A C atom (bonded to H, N and 2 C; C-N 1.47 Å, C-C 1.52 to 1.53 Å) of gaseous N,N'-diisopropyl-N'',N''-dimethylguanidine (Hguan) (isolated molecule) was studied in r²SCAN on r²SCAN+rVV10 geometries, where its ground-state Bader charge of C equals 0.39 e and its Bader charge of C with the core hole (hole charge included) equals -0.74 e. A free-standing 0.53 nm thick (001) film of TiSi2 [Cmcm] (3 atomic layers, 300 K, current along [100]) was studied in RPBE on rescaled r²SCAN geometries (remark: not checked against measurements), where its ballistic conductance per width G/W at -0.2 eV relative to the Fermi level equals 5.55 G₀/nm, its ballistic conductance per width G/W at -0.1 eV relative to the Fermi level equals 5.72 G₀/nm, its ballistic conductance per width G/W at +0.1 eV relative to the Fermi level equals 5.84 G₀/nm and its ballistic conductance per width G/W at +0.2 eV relative to the Fermi level equals 5.85 G₀/nm. Within r²SCAN, interstitial Zn at the core of the 90° Shockley partial dislocation with Ga core atoms in GaAs [F-43m] (Burgers vector 1/6⟨112⟩, line along ⟨110⟩, glide plane (111), core structure: glide set, with the double-period reconstruction, one defect per 16.0 Å of line) is found to have a shortest interatomic distance from Zn in the bulk crystal (charge state +2) of 2.51 Å and a Löwdin atomic charge on Zn in the bulk (q = +2) of 1.40 e. Within DD-RSH-CAM, an Ag-for-Cu substitution in cuprite (Cu2O) is found to have a closest silver–oxygen distance, charge state 0 of 2.11 Å and a magnitude of the Ag displacement from its lattice site for defect charge 0 of 0.00 Å. a stack of monoclinic HfO2(010) between W(110) electrodes with 5.6 more O per nm² was studied in HSE06 (remark: one small model of the interface), where its sheet density of Bader electrons gained by the electrode equals -7.38 per nm². Within HSE06, an O vacancy holding one H in amorphous In-Ga-Zn oxide (In:Ga:Zn = 4:1:1) (mean over 4 sites with 2 In + 1 Ga + 1 Zn around the site) (remark: a learned potential made the glass; not checked against measurements; in r2SCAN it would probably ionise first at some sites) is found to have a minimum single-hop migration barrier of H among metal sites, q = +1 of 0.93 eV. nonpolar layered hexagonal ZnO in which the layers are held flat and magnesium substitutes for 50% of all cations while occupying only alternate basal layers (stress-free, Zn24Mg24O48 cell) was studied in r²SCAN (remark: the same calculation in HSE06 missed its lab check), where its calculated band-gap energy (counting any defect levels) equals 1.83 eV. the gas-phase reaction TaH4 → TaH3 + H was studied in a collision-limit estimate on r²SCAN-D4//PBE0-D3(BJ) (remark: not checked against measurements; spin-orbit coupling is treated only roughly), where its log10 k_∞ (s⁻¹), upper bound, 200 °C equals -16.1, its log10 k_∞ (s⁻¹), upper bound, 300 °C equals -10.4 and its log10 k_∞ (s⁻¹), upper bound, 400 °C equals -6.4.